{"formula": "PtNi4", "sg": "R-3m", "case": "-1% biaxial strain in the (0001) plane", "xc": "GGA-PBE", "strain component in the direction normal to (0001) [%]": 0.697}